Calculations on tetragonal InPtY₂(110) [P4/mmm, tetragonal] (film thickness 7.5 Å) with DFT-r2SCAN yield a mean distance to the closest neighbouring atom of 3.017 Å, a film thickness measured between the outermost atomic centers of 5.040 Å and a smallest interatomic separation of 2.791 Å.
Calculations on trigonal LaNi₂ScSi₂(11-20) [P-3m1, trigonal] (film thickness 8.2 Å) with DFT-r2SCAN yield a mean distance to the closest neighbouring atom of 2.501 Å, a film thickness measured between the outermost atomic centers of 6.309 Å and a smallest interatomic separation of 2.293 Å.
Calculations on tetragonal Al₄CuNi₂Pt(110) [P4mm, tetragonal] (film thickness 10.3 Å) with DFT-r2SCAN yield a mean distance to the closest neighbouring atom of 2.485 Å, a film thickness measured between the outermost atomic centers of 8.567 Å and a smallest interatomic separation of 2.375 Å.
With DFT-PBEsol, we obtain for a (110) film of FeIr₄Zn (≈8 Å thick, Fe → Os substitution at the outermost Fe sites) a mean distance to the closest neighbouring atom of 2.555 Å, a thickness between the outermost atoms of 6.354 Å and a first-neighbor distance from a substitutional site to the film's host atoms of 2.538 Å.
With DFT-HSE06, we obtain for monoclinic Co₂Ge₃O₈(110) [C2/m, monoclinic] (film thickness 14.7 Å) a mean distance to the closest neighbouring atom of 1.867 Å, a film thickness measured between the outermost atomic centers of 13.86 Å and a smallest interatomic separation of 1.711 Å.
With DFT-HSE06, we obtain for ilmenite-type O₃SnZn(10-11) [R-3, rhombohedral] (film thickness 8.7 Å) a mean distance to the closest neighbouring atom of 1.977 Å, a film thickness measured between the outermost atomic centers of 8.627 Å and a smallest interatomic separation of 1.893 Å.
Calculations on hexagonal AlIn₂La₆(10-10) [P-62m, hexagonal] (film thickness 21.9 Å) with DFT-r2SCAN yield a mean distance to the closest neighbouring atom of 3.269 Å, a film thickness measured between the outermost atomic centers of 20.25 Å and a smallest interatomic separation of 3.193 Å.
Calculations on a sheet of orthorhombic ClErS [Pmmn, orthorhombic] (1-layer slab) with rVV10 yield a mean distance to the closest neighbouring atom of 2.675 Å, a thickness between the outermost atoms of 5.852 Å, a cell length a of 3.985 Å and a cell length b of 5.354 Å.